Calculated properties

We ran DFT-r2SCAN on LaY2In6 (P6/mmm) and found that its mean Bader basin volume (La) is 24.5 Å³, its mean Bader basin volume (Y) is 19.1 Å³ and its mean Bader basin volume (In) is 28.8 Å³. We ran DFT-r2SCAN on CoFeRuV (Pmmm) and found that its mean Bader basin volume (V) is 9.5 Å³, its mean Bader basin volume (Fe) is 10.9 Å³, its mean Bader basin volume (Co) is 12.8 Å³ and its mean Bader basin volume (Ru) is 17.1 Å³. We ran DFT-r2SCAN on AgScSi (Pnma) and found that its mean Bader basin volume (Sc) is 11.6 Å³, its mean Bader basin volume (Ag) is 19.8 Å³ and its mean Bader basin volume (Si) is 21.7 Å³. We ran DFT-r2SCAN on AlCFeMn2 (P4/mmm) and found that its mean Bader basin volume (Mn) is 12.2 Å³, its mean Bader basin volume (Fe) is 12.6 Å³, its mean Bader basin volume (Al) is 12.9 Å³ and its mean Bader basin volume (C) is 9.8 Å³.